Calculated properties

Q: What does TASK on r²SCAN geometries give for InGaZnO₄:Zr (R3m, 25% substitution on the Ga site, [Zr] = 3.1×10²¹ cm⁻³) (crystal with separate Ga and Zn layers, neutral dopants in a periodic supercell, undoped r2SCAN lattice parameters, without SOC) (remark: the same calculation in HSE06 missed its lab check)?
A: The m*e,opt is 0.634 m_0 and the unscreened Drude plasma energy is 2.58 eV.